Computed values

bare TiN(100), reaction Ru(EtCp)2 → C14H17Ru* + H* (by C-H scission, on the surface's metal atoms; Ru(EtCp)2 = bis(ethylcyclopentadienyl)ruthenium) at a full inhibitor layer of butanoic acid (bound by nPrCOOH → C4H7O2* + ½ H2; 5.6 per nm²), 1.78 nm² cell, gas at 10 Pa / transition-state theory on r²SCAN+rVV10 (remark: not checked against measurements; from a constrained structure, not a true saddle; the final products' energy is unknown; with estimated vibrations) / log10 of the site-normalised net rate (s⁻¹) at 150 °C, parallel reactions not considered -48.9 / log10 of the site-normalised net rate (s⁻¹) at 250 °C, parallel reactions not considered -39.7 / log10 of the site-normalised net rate (s⁻¹) at 350 °C, parallel reactions not considered -33.5
clean copper (111) surface, reaction Ru(tmm)(CO)3 → Ru(tmm)(CO)2* + CO* (Ru(tmm)(CO)3 = tricarbonyl(trimethylenemethane)ruthenium) at a full inhibitor layer of HCOOH (bound by HCOOH → CHO2* + ½ H2; 6.7 per nm²), 1.48 nm² periodic slab, gas held at 10 Pa / transition-state theory on optB88-vdW//r²SCAN+rVV10 (remark: not checked against measurements; a lower path may exist; from a constrained structure, not a true saddle; the inhibitors move aside, over an unknown barrier; the product can fall back, so it assumes a further step that takes 1 s; with estimated vibrations) / log10 of the site-normalised net rate (s⁻¹) at 150 °C, parallel reactions not considered -22.0 / log10 of the site-normalised net rate (s⁻¹) at 250 °C, parallel reactions not considered -20.3 / log10 of the site-normalised net rate (s⁻¹) at 350 °C, parallel reactions not considered -19.2
a-HfO2 with an OH site density of 6.7 sites/nm², reaction MoCl5 → MoCl4* + Cl* at a full inhibitor layer of trimethoxy(propyl)silane (bound by Si(nPr)(OMe)3 + H* → SiC5H13O2* + CH4O; 2.5 per nm²), 1.19 nm² periodic slab, gas held at 10 Pa / transition-state theory on rev-vdW-DF2//r²SCAN+rVV10 (remark: not checked against measurements; a product has no bond to the surface, and might desorb; a surface atom is drawn up, over an unknown barrier; from a constrained structure, not a true saddle; one patch of a glass that a learned potential made; with estimated vibrations) / log10 of the site-normalised net rate (s⁻¹) at 250 °C, parallel reactions not considered -13.3 / log10 of the site-normalised net rate (s⁻¹) at 400 °C, parallel reactions not considered -10.8 / log10 of the site-normalised net rate (s⁻¹) at 550 °C, parallel reactions not considered -9.2
bare W(110), reaction HfCl4 → HfCl3* + Cl* at a full inhibitor layer of (tert-butyl)(dimethylamino)dimethylsilane (bound by SiMe2(tBu)(NMe2) → SiC8H20N* + ½ H2; 2.0 per nm²), 1.48 nm² cell, gas at 10 Pa / transition-state theory on r²SCAN+rVV10 (remark: not checked against measurements; from a constrained structure, not a true saddle; the inhibitors move aside, over an unknown barrier; the top may be a constrained point on the way into the layer; with estimated vibrations) / log10 of the site-normalised net rate (s⁻¹) at 150 °C, parallel reactions not considered -14.6 / log10 of the site-normalised net rate (s⁻¹) at 250 °C, parallel reactions not considered -11.9 / log10 of the site-normalised net rate (s⁻¹) at 350 °C, parallel reactions not considered -10.1